compound	symmetry	system	functional	remark	result
TaNb2C3	I4/mmm	(001) facet, 20.2 Å slab	WC	-	calculated band gap 0.00 eV
Ru2Ni	P-3m1	-	r²SCAN	-	density of states within about 0.4 eV of the Fermi level 1.237 states/eV per atom
Pb3SnTeS3	P4/mmm	-	PBE	doubtful: the cell and its end members may not have kept one structure	energy of mixing from Pb3SnS4 and Pb3SnTe4 in the P4/mmm structure 35.61 meV/atom
MoReS2Te2	Imm2	(110) facet, 10.2 Å slab	PBE	-	surface energy 0.41 J/m²
Al4AsPSb2	Pm	-	PBE	-	hole mass (harmonic mean over directions) 0.327 m_e; shear modulus (Hill average) 34.94 GPa; Young's modulus (Hill average) 87.73 GPa; highest zone-centre vibration of the computed cell 393.5 cm⁻¹; energy of mixing from Al2AsSb and Al2PSb in the Pmn21 structure 1.748 meV/atom; Poisson's ratio (Hill average) 0.255
clausthalite (lead selenide)	-	neutral Pb on the Se site (PbSe), 32-atom supercell, Pb-rich conditions	r²SCAN	-	defect formation energy 1.51 eV
Ge2Sn3SiN8	Pm	C at the N position (CN) (site 3 of 8), doped with 12.5% carbon	PBE	-	net spin moment of the cell 1 μB; largest spin moment on one atom 0.377 μB
Cd4Zn2S3Se3	P3m1	P at the S position (PS) (site 2 of 3), 1 of 9 replaced	r²SCAN	-	substitution energy 2.56 eV